Calculated properties

Crystal	Space group	System	Method	Remark	Result
Ti₅Ge₂Si	Fmmm	As-for-Si substitution, substituted fraction x = 1/4	HSE06	-	density of states within about 0.4 eV of the Fermi level 0.735 states/eV per atom
Cr₂₃C₆	Fm3̄m	W-for-Cr substitution (12-fold site), substituted fraction x = 1/23	LDA (VWN)	-	density of states within about 0.4 eV of the Fermi level 0.865 states/eV per atom
Fe₃Co₄Pt₃Ni₂	Pm	-	r²SCAN	-	density of states within about 0.4 eV of the Fermi level 0.667 states/eV per atom; spin polarisation near the Fermi level -61.96 %; largest spin moment on one atom 3.102 μB
2H-TaS₂	-	I-for-S substitution, substituted fraction x = 1/16	rVV10	doubtful: the cells may differ in a second way, such as a distortion that only some of them made, so their differences needn't come from the stated change	density of states within about 0.4 eV of the Fermi level 0.535 states/eV per atom
Y₂Ir₄GaGe₃	P4̄m2	neutral Ir vacancy (site 3 of 3), 30-atom simulation cell	HSE06	-	density of states within about 0.4 eV of the Fermi level 0.369 states/eV per atom
Ba₂Au₆Ge₃	P31m	-	TM	-	density of states within about 0.4 eV of the Fermi level 0.427 states/eV per atom
V2Ir3Pt3	P-6m2	neutral Pt-on-V antisite (site 2 of 2), 24-atom cell	r²SCAN	-	density of states within about 0.4 eV of the Fermi level 0.905 states/eV per atom
Hf3Rh2In3	P-62m	Pt substituting for Rh, 1 in 6	AM05	doubtful	density of states within about 0.4 eV of the Fermi level 0.488 states/eV per atom